DFT results

LDA run on hexagonal Cr2N (remark: doubtful: it includes the strain energy of another functional's geometry) finished: formation energy per atom = -0.73 eV per atom [experimental value: formation enthalpy -30.8 kcal/mol, or -0.445 eV/atom (298.15 K, combustion calorimetry)]
WC run on Pd3Ni3GeSi2 in P31m, no. 157, Sb atom occupying a Si lattice site (Sb_{Si}), on 1 of 6 sublattice sites finished: DOS within ~0.4 eV of EF = 0.250 states/eV per atom
LDA run on ordered Mg0.2Hg0.8Te in Cm, no. 8, Al atom occupying a Hg lattice site (Al_{Hg}) (site 3 of 4), on 1 of 12 sublattice sites (remark: doubtful: it includes the strain energy of another functional's geometry) finished: substitutional energy = -0.53 eV
HSE06 run on beta-ZrSi in Cmcm, no. 63, Zn atom occupying a Si lattice site (Zn_{Si}), on 1 of 12 sublattice sites finished: substitutional energy = 0.95 eV
r2SCAN run on (100)-oriented Ni2HfGe2 surface in P4/nmm, no. 129, film thickness 5.6 Å finished: E_surf = 1.70 J/m^2
BEEF-vdW run on (110)-oriented NiZn13 surface in C2/m, no. 12, film thickness 12.0 Å finished: work function = 4.63 eV
PBEsol run on (100)-oriented Ag2SbF8 surface in C2/m, no. 12, film thickness 10.0 Å finished: work function = 6.98 eV
WC run on cubic BaFeO3, B atom occupying an O lattice site (B_{O}), on 1 of 24 sublattice sites (remark: doubtful: it includes the strain energy of another functional's geometry) finished: substitutional energy = -0.18 eV
OFR2 run on Hf5Ru6Sn in Immm, no. 71 finished: DOS within ~0.4 eV of EF = 0.191 states/eV per atom
HSE06 run on ordered In0.125Ga0.875P0.125Sb0.875 in Cm, no. 8, Si atom occupying a Ga lattice site (Si_{Ga}) (site 6 of 7), on 1 of 14 sublattice sites finished: theoretical largest gap near EF = 0.451 eV, theoretical HOMO-LUMO gap = 0.000 eV
MACE-MPA-0 (machine-learned potential) run on K2Pb2AsSb in P3m1 (remark: without LO-TO splitting) finished: highest-frequency Γ mode without LO–TO splitting = 135 cm^-1
PBEsol run on (11-20)-oriented TaSn2 surface in P6222, no. 180, film thickness 8.9 Å finished: theoretical VBM–CBM gap = 0.00 eV
PBEsol run on ordered ZrIn0.5Al0.5 in P4/mmm, no. 123 (remark: without LO-TO splitting) finished: highest-frequency Γ mode without LO–TO splitting = 308 cm^-1
HSE12 run on LaPbO2Cl in P21/m, no. 11 finished: theoretical largest gap near EF = 4.567 eV, theoretical HOMO-LUMO gap = 4.567 eV
HSE06 run on SnGeSe2 in Cm, neutral Ge vacancy (site 1 of 4), 48-atom cell, from the pure elements (remark: doubtful: it includes the strain energy of another functional's geometry) finished: formation energy E_f = 0.27 eV
r2SCAN run on (110)-oriented MgInBi surface in F-43m, no. 216, film thickness 5.0 Å (remark: doubtful: the gap is so narrow that the bands may be crossed or inverted) finished: theoretical VBM–CBM gap = 0.14 eV
r2SCAN run on vacancy-ordered double perovskite K2TiCl6 in Fm-3m, no. 225, Sr atom occupying a K lattice site (Sr_{K}), on 1 of 8 sublattice sites finished: unit-cell edge length a = 9.770 angstrom, average of the 12 shortest interatomic distances from the doping site = 3.349 angstrom, volume change per atom = -1.548 %
TASK run on HfMoO4 in I41/amd, no. 141 finished: maximum local spin moment = 1.920 μ_B
r²SCAN+SOC run on Pd5AuIn4 in P4/mmm finished: DOS within ~0.4 eV of EF = 0.318 states/eV per atom
r2SCAN run on MnRu5Ga4 in P4/mmm, no. 123 finished: cell volume per atom = 13.4 Å^3/atom
r2SCAN run on (100)-oriented Zr6AuAg surface in I4/mmm, no. 139, film thickness 4.5 Å finished: average nearest-neighbor distance = 2.863 angstrom, film thickness measured between the outermost atomic centers = 2.853 angstrom, minimum nearest-neighbour distance = 2.747 angstrom
optB88-vdW run on La2SbSe in P4/mmm finished: DOS within ~0.4 eV of EF = 0.468 states/eV per atom
r²SCAN+D3(BJ)+SOC run on TeSe2 in C2, no. 5, atomically thin sheet, 2 layers thick finished: theoretical VBM–CBM gap = 1.42 eV
r2SCAN run on rhombohedral LiNbO3 in R3c, no. 161, As atom occupying a Li lattice site (As_{Li}), on 1 of 8 sublattice sites (remark: doubtful: the moment doesn't fit the electron count, so bands are partly filled on this k-mesh) finished: net spin magnetization integrated over the cell = 0.741 μ_B, maximum local spin moment = 0.129 μ_B
PBEsol run on (100)-oriented Li2CdSiS4 surface in I-4, no. 82, film thickness 5.6 Å finished: IP = 5.54 eV
PET-MAD-S 1.6 (machine-learned potential) run on KHgTlTe in F-43m, no. 216 finished: Voigt–Reuss–Hill shear modulus = 2.02 GPa, VRH Young's modulus = 5.87 GPa, stiffness matrix element C11 = 28.02 GPa, stiffness matrix element C12 = 15.47 GPa, stiffness matrix element C44 = 0.72 GPa, Hill-averaged Poisson ratio = 0.450
LDA run on δ-Y4Zr3O12 finished: theoretical VBM–CBM gap = 3.86 eV
MACE-MPA-0 (machine-learned potential) run on MnNi3Te3Se in R3m, no. 160 finished: formation energy per atom = -0.23 eV per atom
r2SCAN run on cinnabar-type HgSe finished: unit-cell edge length a = 4.417 angstrom, lattice parameter c = 9.911 angstrom
PBEsol run on InGa3Se3S, Zn substituting for Ga (next to 1 In, 1 S and 2 Se) in a sheet, 1 in 12 (remark: doubtful) finished: CBM depth below vacuum = 5.49 eV
HSE06 run on B1 BaO, Hf atom occupying a Ba lattice site (Hf_{Ba}), on 1 of 16 sublattice sites (remark: doubtful) finished: net spin magnetization integrated over the cell = 0.248 μ_B, maximum local spin moment = 0.005 μ_B
HISS+SOC run on Ag2HfCl6 in P-31m, sheet, 1 layer finished: theoretical VBM–CBM gap = 4.86 eV